First-principles data

PBEsol gives PdPtGeSi in Pm ((001) plane strained biaxially by -1%) a computed band gap of 0.00 eV.